Simulation summary

La on Hf's site next to interstitial F in monoclinic HfO2 (P21/c) was studied in DFT-HSE06 (remark: the host may rearrange around La_Hf–F_i(0); the host may rearrange around F_i(0); F_i can rearrange into a lower defect), where its E_bind (neutral pair from neutral constituents, > 0 is attractive) equals 2.40 eV.